crystal & space group & functional & E_form [eV/atom] & expt. \\
\hline
InNi₄Mg & No. 216 & r2SCAN & -0.1 & - \\
Y₈Si₁₁ & No. 44 & r2SCAN & -0.8 & - \\
SnBa₂SbSe₅ & No. 36 & r2SCAN+rVV10 & -1.3 & - \\
MnCu7Al4 & P-1 & r2SCAN & -0.2 & - \\
PaTlOBr₄ & No. 12 & r2SCAN+rVV10 & -1.9 & - \\
Sr2Pt3Al4Si & P-4m2 & r2SCAN & -0.9 & - \\
CsFeAlH6 & P312 & r2SCAN & -0.2 & - \\
CsNaHgTe2 & I-4m2 & r2SCAN+rVV10 & -0.9 & - \\
ZnCeFrSe₃ & No. 63 & r2SCAN+rVV10 & -1.6 & - \\
NbSn2 & P6222 & r2SCAN & -0.1 & - \\
ZrPt & Cmcm & r2SCAN & -1.2 & formation enthalpy = -190 kJ/mol \\
Ga₆Au₃Sr₂ & No. 189 & r2SCAN & -0.5 & - \\
AlAuCa & No. 189 & r2SCAN & -0.7 & - \\
LaGaP₂O₈ & No. 147 & r2SCAN & -2.8 & - \\
Zn₅Rh₆Ta & No. 65 & r2SCAN & -0.6 & - \\
ReLi₃H₈ & No. 8 & r2SCAN & -0.3 & - \\
SnCuBaAs₂ & No. 12 & r2SCAN+rVV10 & -0.6 & - \\
WTaB & No. 63 & r2SCAN & -0.6 & - \\
Au₂CaSb & No. 225 & r2SCAN & -0.5 & - \\
U₃K₂N₆ & No. 12 & r2SCAN & -1.3 & - \\
Zr3N2S & P63/mmc & r2SCAN & -1.8 & - \\
TiPuNa₂Se₄ & No. 10 & r2SCAN & -1.6 & - \\
ReNa₃Rb₂O₆ & No. 12 & r2SCAN & -1.8 & - \\
Tl3Mg2SnF9 & P-3m1 & r2SCAN & -2.7 & - \\
CeLuO3 & Pnma & r2SCAN+U & -3.9 & - \\
MnMo & No. 166 & r2SCAN & 0.1 & - \\
PtNi₂Co & No. 8 & r2SCAN & -0.1 & - \\
LiNpVO6 & P-1 & r2SCAN & -2.8 & - \\
Zn₄ScCa & No. 216 & r2SCAN & -0.3 & - \\
ThBeN₂ & No. 63 & r2SCAN & -1.6 & - \\
Sn₃Pt₄MnSr₂ & No. 115 & r2SCAN & -0.8 & - \\
Mn₄MgO₈ & No. 6 & r2SCAN+U & -2.0 & - \\